Simulation summary

* tetragonal AlGa₃P₂As₂ [I4/mmm]: DFT (LDA) D(E) averaged from about 0.4 eV below to about 0.4 eV above E_F 0.472 states/eV per atom
* CuAu-type NbIr, aluminum substituting for niobium (Al_Nb), doped with 6.25% aluminum: DFT-HSE06 D(E) averaged from about 0.4 eV below to about 0.4 eV above E_F 0.619 states/eV per atom
* orthorhombic Sr₂CuO₃ [Immm], tantalum substituting for copper (Ta_Cu), on 1 of 5 sublattice sites: AM05 D(E) averaged from about 0.4 eV below to about 0.4 eV above E_F 0.183 states/eV per atom
* RuO2 [P42/mnm]: AM05 D(E) averaged from about 0.4 eV below to about 0.4 eV above E_F 0.680 states/eV per atom
* HfZrTa2Se8, neutral Se vacancy (next to 2 Hf and 1 Ta) in a sheet, 36-atom cell: r2SCAN+SOC D(E) averaged from about 0.4 eV below to about 0.4 eV above E_F 0.320 states/eV per atom
* B2 CaPd, neutral nitrogen interstitial defect (Nᵢ), cell size N_atoms = 32: WC D(E) averaged from about 0.4 eV below to about 0.4 eV above E_F 0.369 states/eV per atom
* trigonal TiCo₂NiSi₅ [P3m1], niobium substituting for titanium (Nb_Ti), on 1 of 4 sublattice sites: HSE12s D(E) averaged from about 0.4 eV below to about 0.4 eV above E_F 0.274 states/eV per atom
* orthorhombic LaPt₄Zn [Cmmm]: DFT-HSE06 D(E) averaged from about 0.4 eV below to about 0.4 eV above E_F 0.328 states/eV per atom
* Ag, substitutional platinum (Pt_Ag), doped with 3.7% platinum: r2SCAN+rVV10 (remark: doubtful) D(E) averaged from about 0.4 eV below to about 0.4 eV above E_F 0.327 states/eV per atom
* orthorhombic RbCuF₃ [Cmmm], sodium substituting for rubidium (Na_Rb), on 1 of 6 sublattice sites: DFT-HSE06 D(E) averaged from about 0.4 eV below to about 0.4 eV above E_F 0.154 states/eV per atom
* Ti6Pb2O [P-3m1], In substituting for Pb, 1 in 6: DFT-PBEsol D(E) averaged from about 0.4 eV below to about 0.4 eV above E_F 1.057 states/eV per atom
* tetragonal La₃Pd₂Si₂N₃ [I4/mmm], aluminum substituting for silicon (Al_Si), on 1 of 10 sublattice sites: DFT-HSE06 D(E) averaged from about 0.4 eV below to about 0.4 eV above E_F 0.264 states/eV per atom
* tetragonal TiVC [I4̄m2], neutral missing carbon atom (Va_C) (next to 4 Ti and 2 V), cell size N_atoms = 30: r2SCAN+D3(BJ)-ATM (remark: doubtful: the average over energy may be far from the value at the Fermi level itself, and can even change the other way) D(E) averaged from about 0.4 eV below to about 0.4 eV above E_F 0.684 states/eV per atom
* orthorhombic Sr₂Au₃Ga₄Sb [C222], indium substituting for gallium (In_Ga) (site 1 of 3), on 1 of 12 sublattice sites: DFT-PBEsol D(E) averaged from about 0.4 eV below to about 0.4 eV above E_F 0.382 states/eV per atom
* monoclinic WMo₃ [P2/m]: DFT-HSE06 D(E) averaged from about 0.4 eV below to about 0.4 eV above E_F 0.443 states/eV per atom
* tetragonal Y₂PtGa₈ [P4/mmm], neutral missing gallium atom (V_Ga) (site 3 of 3), cell size N_atoms = 33: DFT-r2SCAN D(E) averaged from about 0.4 eV below to about 0.4 eV above E_F 0.321 states/eV per atom
* Nb4NiP [P4/mcc]: vdW-DF3-opt2 D(E) averaged from about 0.4 eV below to about 0.4 eV above E_F 0.861 states/eV per atom
* orthorhombic Fe₆Co₃PtNi₂ [Imm2], neutral antisite cobalt on the nickel sublattice (Co_Ni) (next to 4 Co and 8 Fe), cell size N_atoms = 36: DFT-r2SCAN D(E) averaged from about 0.4 eV below to about 0.4 eV above E_F 0.797 states/eV per atom, near-E_F spin polarization -66.92 %, total spin moment m_s of the cell 72.25 μ_B, largest atomic spin magnetic moment 2.922 μ_B
* SrTi4O8 [R-3m], Zr substituting for Ti (site 1 of 2), 1 in 8: r2SCAN+rVV10 D(E) averaged from about 0.4 eV below to about 0.4 eV above E_F 0.578 states/eV per atom
* tetragonal YRuZn₂ [I4/mmm], gallium substituting for zinc (Ga_Zn), on 1 of 16 sublattice sites: BLYP D(E) averaged from about 0.4 eV below to about 0.4 eV above E_F 0.395 states/eV per atom
* monoclinic MnWB₄ [P2₁/m]: r2SCAN-L D(E) averaged from about 0.4 eV below to about 0.4 eV above E_F 0.415 states/eV per atom, near-E_F spin polarization 8.97 %, largest atomic spin magnetic moment 2.205 μ_B
* hexagonal Y₅Si₃ [P6₃/mcm], bismuth substituting for silicon (Bi_Si), on 1 of 12 sublattice sites: HSE12 D(E) averaged from about 0.4 eV below to about 0.4 eV above E_F 0.396 states/eV per atom
* hexagonal Mg₆ZnAl [P6̄m2], neutral missing aluminum atom (V_Al), cell size N_atoms = 48: DFT-HSE06 (remark: doubtful) D(E) averaged from about 0.4 eV below to about 0.4 eV above E_F 0.299 states/eV per atom
* tetragonal NbAl [P4/nmm]: r2SCAN+SOC D(E) averaged from about 0.4 eV below to about 0.4 eV above E_F 0.666 states/eV per atom